First-principles data

formula & symmetry & system & method & remark & result \\
\hline
(001)Si/SiO$_2$ structure (model no. 3) & - & Si atom (bonded to 2 O at 1.62 to 1.65 Å and 2 Si at 2.31 to 2.32 Å; bonded to the added O; 2.5 Å into the Si from the interface) at a regular Si-Si bond with added O (charge 0; 1.5 Å into the Si from the interface) in a stack & HSE06 ΔSCF & atoms' shifts narrowly missed their lab check; one small model of the interface; the frozen core made Si's shifts 12% too large in test molecules & ΔBE(Si 2p) vs. the interior mean of defect-free Si 1.47 eV \\
Ga$_2$O$_3$ (amorphous) & - & O atom (bonded to 3 Ga at 1.86 to 2.13 Å), quenched sample no. 7, free of defects & r²SCAN & such values missed their lab check; a learned potential made the glass & ¹⁷O quadrupole coupling C_Q (eQV_zz/h) 4.99 MHz; η$_Q$ 0.55 \\
amorphous Ta72Al18C10 & - & melt-quenched & LDA on PBEsol geometries & a learned potential made the glass & g(E$_F$) 0.69 states/(eV atom) \\
bare tetragonal SrTiO3(001), TiO2-ended & - & ordered monolayer of the thiol C18H38S (R-SH → RS* + H*, R = octadecyl, H* on a surface anion), surface density 3.3 molecules per nm², 1 in each cell & BEEF-vdW on rev-vdW-DF2 geometries & not checked against measurements & monolayer formation energy per molecule from the uncoated substrate and the vapor (negative values favorable) -1.88 eV \\
porous low-k organosilicate glass (SiCOH) with two methyl groups per three Si atoms (simulated as Si$_{27}$C$_{18}$O$_{45}$H$_{54}$) & - & reaction Si-CH3 + CH3OH → Si-OCH3 + CH4 of one molecule with one Si-CH3 bond, before reaction, with the molecule sitting by one 1.84 Å bond taken as typical, where the attacked silicon bonds to 3 O and 1 C and the departing carbon to 3 H and 1 Si, making angles of 111°, 111° and 111° with the bond & r2SCAN+rVV10 & the glass is a bond-switching model & net charge on the attacked Si by Bader partitioning 3.16 e; QTAIM charge of the leaving C atom -0.75 e; Bader charge on the O atom of the molecule -1.17 e; partial charge (Bader) on the transferred H 0.61 e \\
ZrO$_2$ (polar orthorhombic, No. 29) doped with Y on 6.25% of cation sites and H on 3.12% of anion sites & - & zero external stress, one Zr$_{30}$Y$_2$O$_{62}$H$_2$ SQS supercell, one domain, index 1 for the long axis and 3 for the polar axis, pointing along P relative to fluorite & PBEsol & not checked against measurements & piezoelectric strain coefficient d$_{33}$ -2.5 pm/V; piezoelectric strain coefficient d$_{31}$ -1.7 pm/V; piezoelectric strain coefficient d$_{32}$ -3.1 pm/V; piezoelectric strain coefficient d$_{15}$ -2.5 pm/V; piezoelectric strain coefficient d$_{24}$ 9.2 pm/V; d33,f (clamped film, along c) -4.11 pm/V \\
Si(001)–Al$_2$O$_3$ interface & - & Si atom (bonded to 1 H at 1.51 Å, 1 O at 1.67 Å and 2 Si at 2.35 to 2.37 Å; bonded to the added H; 0.5 Å into the Si from the interface) at an O vacancy with added 2 H (charge 0; 0.2 Å into the Si from the interface) in a stack & r2SCAN ΔSCF on HSE06 geometries & atoms' shifts narrowly missed their lab check; one small model of the interface; includes a wider rearrangement of the stack; the frozen core made Si's shifts 12% too large in test molecules & ΔBE(Si 2p) vs. the interior mean of defect-free Si 1.24 eV \\
Sr adatom on a free-standing 1T-PtSe$_2$ monolayer containing a single top-layer Se vacancy & - & - & HSE06+rVV10 on r2SCAN+rVV10 geometries & not checked against measurements & ΔE‡ for downward passage through the sheet, relative to the landing site on the upper face 2.97 eV; permeation barrier through the sheet from the lower side, relative to the adsorption site where the atom lands 2.53 eV \\
gas-phase dissociative ionization e⁻ + TeMe(OSiMe3) → TeMe + OSiMe3⁺ (rearranged) + 2 e⁻ & - & - & B2GP-PLYP-D3(BJ)//ωB97X-D3(BJ) & not checked against measurements & 0 K thermochemical limit for the reaction 8.73 eV \\
bare rutile GeO2(110) & - & ordered monolayer of the phosphonic acid C18H39O3P (R-PO(OH)2 → RPO3H* + H*, R = octadecyl, H* on a surface anion), 2.8 molecules per nm², 1 per cell & rev-vdW-DF2 & this kind of calculation missed its lab check; sensitive to the slab's thickness & adlayer thickness from the outermost atom of the uncoated surface to that of the adsorbates, disregarding hydrogen 13.2 Å \\
hydroxylated m-HfO$_2$($\bar{1}$11) (2.3 terminal OH and 2.3 μ-OH per nm²) & - & band of the bend of OH bonded to two Hf (the higher in wavenumber of 2 such; 2 modes per cell) at the reacting site before the step O-H* + Si2Cl6 → O-Si(SiCl3)Cl2* + HCl (SiCl3 = trichlorosilyl), 1.3 nm² supercell & PBEsol & not checked against measurements & IR intensity per cell from the dynamic dipole normal to the surface 0.7 km/mol \\
reaction Sc(N(CH3)2)2* + H* → Sc(N(CH3)2)* + HN(CH3)2* on Sc/Si-terminated ScSi(010) (axes c < a < b) & - & - & r2SCAN+rVV10//rev-vdW-DF2 & this method puts whole depositions too far uphill & ΔE$_{rxn}$ (species adsorbed separately) 1.38 eV \\
Zn$_2$SnO$_4$ (P$_{4122}$) with 6.25% Zr substitution for Zn (1.5×10²¹ cm⁻³) & - & periodic supercell, dopant charge state q = 0, site next to 6 O, undoped r2SCAN cell parameters, site point group 2, SOC not included & LAK on r2SCAN geometries & the same calculation in HSE06 missed its lab check; another form is close in energy, and other methods may prefer it & rigid-band blue shift of the absorption edge of the undoped host at the same electron density 1.902 eV; electron effective mass from the plasma frequency (undoped host, rigid bands, same n) 0.575 m0; unscreened plasma energy E$_p$ for an equal density of conduction electrons in the frozen band structure of the undoped crystal 2.72 eV \\
cubic NZr & Fm$\bar{3}$m, No. 225 & vacancy-mediated yttrium diffusion, on the Zr sublattice, in a pair with one Zr vacancy & RPBE on r2SCAN geometries & not checked against measurements & solute–vacancy binding energy (positive = attractive) 0.03 eV \\
gaseous OSiMe3 & - & name: trimethylsiloxyl radical & binary-encounter-Bethe (BEB) theory on G0W0 levels//ωB97X-D3(BJ) & not checked against measurements & energy of the electron-impact ionisation cross-section maximum 74 eV \\
α-cristobalite SiO$_2$(101) surface with a single-silanol density of 4.9 nm⁻² & - & reaction O-Mn(EtCp)* + HCOOH → O-Mn(O2CH)* + EtCpH (co-reactant's ligand exchange; following O-H* + Mn(EtCp)2 → O-Mn(EtCp)* + EtCpH; the grafted Mn is bonded to one O and one OH of the surface), surface cell area 1.63 nm² & transition-state theory on ωB97M-V//r2SCAN+rVV10 & r2SCAN+rVV10 missed its lab check on barriers & common logarithm of the barrier-crossing frequency per free site, in s⁻¹, from the gas at 1 Torr and 300 °C 4.5; common logarithm of the barrier-crossing frequency per free site, in s⁻¹, from the gas at 1 Torr and 400 °C 4.0; log10 of the rate coefficient in s⁻¹ for crossing the barrier out of the adsorbed state at 100 °C 5.3; log10 of the rate coefficient in s⁻¹ for crossing the barrier out of the adsorbed state at 200 °C 7.0; log10 of the rate coefficient in s⁻¹ for crossing the barrier out of the adsorbed state at 300 °C 8.0; log10 of the rate coefficient in s⁻¹ for crossing the barrier out of the adsorbed state at 400 °C 8.8 \\
CuAl2 & I4/mcm & randomly placed Rh atoms on Cu sites, 2.9 per 100 lattice sites, or 9% of the Cu sites & PBEsol & - & RMS atomic displacement from lattice sites 0.04 Å; largest principal strain against the perfect crystal at equal volume, in any cell, uncertain by up to 2 points 0.7 % \\
amorphous phase of Si$_2$N$_2$O & - & reaction Si-N + HCl → Si-Cl + H-N of one molecule with one Si-N bond, single typical site: bond length 1.7 Å, Si under attack with 4 N neighbors, departing N with 3 Si neighbors and angles to the bond of 111° and 116° & PBE0-D3(BJ) on r2SCAN+rVV10 geometries & the same calculation in r2SCAN+rVV10 missed its lab check on reaction energies; a learned potential made the glass; the molecule splits at another bond first; the attacked bond doesn't fully break & ΔE$_{rxn}$ (vs. free molecule + empty glass, negative = favourable) 0.72 eV \\
CuAu-I ordered InGaAs2 & P-4m2 & Si on In's site next to Zn on Ga's site, an ordered alloy, in its lowest form at each charge & HSE06 & not checked against measurements & ΔE$_f$ (q = 0) at a hydrostatic volume change ΔV/V$_0$ = -1.5% -96 meV; ΔE$_f$ (q = 0) at a hydrostatic volume change ΔV/V$_0$ = +1.5% 91 meV; strain-induced shift in formation energy under -2% in-plane biaxial strain on (001), charge state q = 0 -91 meV; strain-induced shift in formation energy under +2% in-plane biaxial strain on (001), charge state q = 0 86 meV; change in formation energy at -1% strain under uniaxial stress along [100] of the tetragonal cell, charge state 0 -22 meV; change in formation energy at +1% strain under uniaxial stress along [100] of the tetragonal cell, charge state 0 21 meV \\
In$_2$O$_3$ (amorphous) & - & O atom (neighbours In at 2.15 Å (which has 5 O), In at 2.22 Å (6 O), In at 2.23 Å (5 O), In at 2.33 Å (6 O)), sample 5, generated by quenching, no defect introduced, smeared by 1 eV, energy axis anchored to the peak position measured for ZnO & LAK with a full core hole on r2SCAN geometries & not checked against measurements; a learned potential made the glass & maximum cross-section σ$_{max}$ of the 1st of 3 O K-edge absorption peaks 1.32 Mb; X-ray absorption cross-section σ at the 2nd of 3 O K-edge peaks 0.57 Mb; O K-edge XANES peak cross-section (peak 3 of 3) 0.46 Mb \\
hafnon (HfO$_4$Si) & - & nitrogen at the oxygen position ($\mathrm{N_{O}}$), spin state with total moment 1 μB for defect charge +2 and 0 μB for defect charge +1, metastable form of the defect at charge +1 & r2SCAN + one-dimensional multiphonon theory with HSE06 coupling & one charge is never the lowest (negative U); the same atoms are lower as another defect; from an extrapolated curve; such values missed their lab check badly, and real capture can be far faster & direct NMP hole capture cross section, 300 K, charge state +1 2.7e-19 cm² \\
regular aluminum–tin bond near the interface of amorphous Al$_2$O$_3$ on SnO(001) & - & 0.7 Å into the SnO from interface 1, total charge 0, reaction: Al-Sn + HF → Al-F + H-Sn & r2SCAN+rVV10 & one path at one site in one model; may include a change elsewhere in the stack; not checked against measurements & formation energy of the initial state from the neutral site and gas-phase HF -0.50 eV \\
diamond-cubic Ge & - & boron–antimony complex ($\mathrm{B_{Ge}}$–$\mathrm{Sb_{Ge}}$), at the measured lattice, charge 0, atom: B with 3 Ge at 2.14 Å and 1 Sb at 2.33 Å, part of the defect & PBEsol ΔSCF on r2SCAN geometries & such values missed their lab check, which had only other elements; one k-point can split like atoms by about 0.3 eV & B 1s core-level binding energy shift relative to substitutional B on the Ge site in charge state -1 0.41 eV \\
the aqueous cleavage of the Ta-O bond of TaO(OH)2-OTaO(OH)2 (a cluster model of Ta2O5) by OH⁻ & - & 1 further explicit water, etchant at 1 mol/L, hydrolysis & ωB97M-V/SMD//B3LYP-D4 & this method missed its lab check; includes the metal's uptake of water; the metal may hold too few waters; with so few waters the separated reactants lie too high, so the etchant seems too reactive; forms with a further bridge, which can be much lower, were left out & free energy of the pre-reaction complex with respect to the isolated reactants at 25 °C -117.3 kJ mol⁻¹; G(TS) − ΣG(isolated reactants) for Ta–O bond cleavage at 25 °C -69.1 kJ mol⁻¹; ΔG(separated reactants → product complex) at 25 °C -70.3 kJ mol⁻¹ \\